Simulation summary

Within SCAN, Be3HgS4 (P-43m) is found to have a mean atomic volume of 16.9 Å³/atom.
Within DFT-HSE06, monoclinic B4SbAsP2 (Pm, no. 6) is found to have an electron effective mass of 0.30 m₀.
cubic Cr3Ge (Pm-3n, no. 223) ([111] axis strained uniaxially by +0.5%) was studied in DFT-PBEsol, where its mean atomic volume equals 11.7 Å³/atom.
Within DFT-r2SCAN, Cu5Ag5Sn2 (Pmmm) is found to have a theoretical electronic band gap of 0.00 eV.
delafossite LaCuO2 (R-3m) (+3% biaxial strain in the (11-20) plane, other dimensions held) was studied in vdW-DF, where its strain energy equals 23.11 meV atom⁻¹ and its mean biaxial stress (tension positive) equals 5.997 GPa.
monoclinic Rb2InGaAs2O (Cm, no. 8) (under an applied pressure of 4 GPa) was studied in r2SCAN-L, where its electron effective mass equals 0.31 m₀.
CaMnO2 (P4/mmm) (spins up-up-down-down) was studied in DFT-HSE06, where its theoretical electronic band gap equals 0.00 eV.
orthorhombic NbWRu2Rh2 (Imm2, no. 44) was studied in r2SCAN+rVV10 (remark: doubtful: it includes the strain energy of another functional's geometry), where its formation energy from the elements equals 0.13 eV atom⁻¹.
Within DFT-r2SCAN, orthorhombic Sc4SbS2 (Cmcm, no. 63) ((001)-plane biaxial strain: -4.5%, cell clamped out of plane) is found to have a DOS near EF (about ±0.4 eV) of 0.493 states/eV per atom and a mean biaxial stress (tension positive) of -11.35 GPa.
Within DFT-r2SCAN, Ti2WB2 (P4/mbm) is found to have a DOS near EF (about ±0.2 eV) of 0.409 states/eV per atom, a Hill-averaged shear modulus GH of 178.4 GPa, a Hill-averaged Young's modulus of 428.8 GPa, an elastic stiffness constant C11 of 500.7 GPa, an elastic stiffness constant C12 of 126.0 GPa and an elastic stiffness constant C13 of 123.5 GPa.
Measurements on Mg3P2O8 (farringtonite, P21/c) find a density of 2.76 g/cm³. orthorhombic Mg3P2O8 (Cmce, no. 64) was studied in DFT-r2SCAN, where its lattice parameter a equals 5.884 Å, its unit-cell edge length b equals 10.90 Å, its c lattice constant equals 7.913 Å, its theoretical density equals 3.438 g cm⁻³, its average nearest-neighbor distance equals 1.650 Å and its minimum first-shell coordination distance d_min of P equals 1.534 Å.
CsBH2F2 (P1) was studied in DFT-r2SCAN, where its mean atomic volume equals 17.4 Å³/atom.